[r2SCAN+rVV10] C22H28CuN2O10 (P-1): net moment = 0.02 μB/atom
[DFT (r2SCAN)] Zr2FeNiSb2 (R3m): nearest neighbours (Zr–Fe) = 2.52 Å, nearest neighbours (Fe–Sb) = 2.61 Å, nearest neighbours (Ni–Sb) = 2.65 Å
[DFT (r2SCAN)] Zr10Ga3Sb3 (P-62m): bulk modulus = 116 GPa
[DFT (r2SCAN)] Pd5GaAs (P4/mmm): permittivity at 633 nm (ε1) = -10, permittivity at 633 nm (ε2) = 34